{"formula": "MgSnGe₂O₇", "sg": "C2, No. 5", "case": "same cell size and shape as CdSnGe₂O₇", "xc": "r2SCAN meta-GGA", "mean NN distance [Å]": 1.825, "avg. NN distance at the Mg site (4 neighbors) [Å]": 2.137}
{"formula": "Ca6SnGeO2", "sg": "P4/mmm", "case": "+2.4% biaxial strain in the (001) plane, other dimensions held", "xc": "GGA-PBEsol", "mean NN distance [Å]": 2.587, "d_min(Ge–first shell) [Å]": 3.354, "longest Ge bond length in the first coordination shell [Å]": 3.421}
{"formula": "Rb₃TiF₇", "sg": "P4/mbm, No. 127", "case": "biaxially strained by +1% in the (001) plane, cell otherwise fixed", "xc": "GGA-PBE", "mean NN distance [Å]": 2.271, "d_min(Rb–first shell) [Å]": 2.844, "longest Rb bond length in the first coordination shell [Å]": 3.150}
{"formula": "Cu3CSe", "sg": "Pmmm", "case": "+1.5% uniaxial strain along [100], other dimensions held", "xc": "GGA-PBE", "mean NN distance [Å]": 2.100, "d_min(Cu–first shell) [Å]": 1.916, "longest Cu bond length in the first coordination shell [Å]": 2.006}
{"formula": "PbZrO3", "sg": "P4mm", "xc": "rev-vdW-DF2", "mean NN distance [Å]": 2.150, "length of lattice vector a [Å]": 4.145, "avg. 1NN shell distance (Zr site) [Å]": 1.988}
{"formula": "Ti₃V₂CN₄", "sg": "R-3m, No. 166", "case": "+2.4% strain along the [11-20] axis, no transverse cell relaxation", "xc": "DFT-LDA", "mean NN distance [Å]": 2.063, "d_min(C–first shell) [Å]": 2.032, "longest C bond length in the first coordination shell [Å]": 2.048}
{"formula": "HfTi2Nb3N6", "sg": "C2/m", "case": "+2% uniaxial strain along [001], other dimensions held", "xc": "GGA-PBEsol", "mean NN distance [Å]": 2.137, "d_min(Nb–first shell) [Å]": 2.145, "longest Nb bond length in the first coordination shell [Å]": 2.262}
{"formula": "Sc₂GeSiO₇", "sg": "Cm, No. 8", "case": "+3% [010]/[001] shear strain", "xc": "GGA-PBE", "mean NN distance [Å]": 1.765, "d_min(Sc–first shell) [Å]": 2.060, "longest Sc bond length in the first coordination shell [Å]": 2.254}
{"formula": "MgS", "sg": "P6₃mc, No. 186", "case": "biaxially strained by +2% in the (0001) plane, cell otherwise fixed", "xc": "GGA-PBEsol", "mean NN distance [Å]": 2.473, "d_min(Mg–first shell) [Å]": 2.465, "longest Mg bond length in the first coordination shell [Å]": 2.484}
{"formula": "TiNbCo₄", "sg": "R-3m, No. 166", "case": "+1.5% [1-100]/[0001] shear strain", "xc": "r2SCAN meta-GGA", "mean NN distance [Å]": 2.434, "d_min(Nb–first shell) [Å]": 2.685, "longest Nb bond length in the first coordination shell [Å]": 2.954}
{"formula": "Ca₂ZrTiO₆", "sg": "I4/m, No. 87", "case": "same cell size and shape as Sr₂ZrTiO₆", "xc": "GGA-PBE", "mean NN distance [Å]": 2.119, "avg. NN distance at the Ca site (12 neighbors) [Å]": 2.874}
{"formula": "Ga₄Te₂SeS", "sg": "Pm, No. 6", "xc": "PBE+D3(BJ)", "mean NN distance [Å]": 2.474, "length of lattice vector a [Å]": 6.692, "b lattice parameter [Å]": 3.902, "c-axis length [Å]": 8.492, "β (conventional cell) [degrees]": 107.3, "avg. NN distance at the Ga site (4 neighbors) [Å]": 2.522}